## Ni26Bi15S16 in P1
r2SCAN+rVV10 results
total magnetic moment per atom: 0.00 Bohr magnetons per atom

## Cs2Sc18S21 in P-62m
r²SCAN results
total magnetic moment per atom: 0.00 Bohr magnetons per atom